titanium in place of an tungsten atom in amorphous Ta40W35Si25, site average; RPBE on r²SCAN geometries (remark: not checked against measurements; a learned potential made the glass; only 2 sites gave a value); site-substitution energy against elemental bulk Ti and W: -0.66 eV
(110)-oriented GaAs with an otherwise clean surface and −3.0% in-plane biaxial strain, reaction H* + H* → H2(g) (recombinative desorption) at two bonded surface atoms (Ga-H and As-H), 1.27 nm² surface cell; ωB97M-V//r²SCAN+rVV10 (remark: not checked against measurements); reaction energy with products at infinite separation: 0.19 eV; reaction energy to the adsorbed products, before desorption: 0.08 eV; energy needed to release the adsorbed product into the gas phase: 0.11 eV